When a •N≡Si2Ga dangling bond with an added F, near the interface of Si3N4 on polar-face Al0.25Ga0.75N (1.1 Å into amorphous Si3N4 from interface 1 (metal-polar Al0.25Ga0.75N(0001)/Si3N4)) is calculated with hybrid DFT (HSE06) (remark: one site in one model; a metastable level; the glass itself may hold the carrier; a lower structure may be missing; a nearby site is lower; a lower state of another sort isn't counted; the carrier is trapped on other atoms nearby; this method missed its lab check), the +1/0 trap level above the Al0.25Ga0.75N valence band edge is 0.87 eV.
We ran hybrid DFT (HSE06) on the N_O substitutional defect near the Al2O3/Al0.25Ga0.75N(0001) interface (1.7 Å inside the a-Al2O3 layer, measured from interface 2 with the N-face (000-1) of Al0.25Ga0.75N, site bonded to 3 Al atoms) (remark: one site in one model; a metastable level; this method missed its lab check) and found that its +1/0 trap level above the Al0.25Ga0.75N valence band edge is 0.45 eV, its trap level (+1/0) below E_C of Al0.25Ga0.75N is 3.27 eV, its thermodynamic transition level ε(+1/0) relative to the valence band maximum of amorphous Al2O3 is 1.34 eV and its trap level (+1/0) below E_C of a-Al2O3 is 4.10 eV.